According to DFT (PBEsol), aluminum monophosphide (P42/mnm) (uniaxial strain ∥ [001]: -3%) (remark: without LO-TO splitting) has an ω_max(Γ) of 472 1/cm.
At the DFT (PBEsol) level, PtBe5 (F-43m) (shear strain of +2.25% between the [001] and [110] directions) (remark: without LO-TO splitting) shows an ω_max(Γ) of 891 1/cm.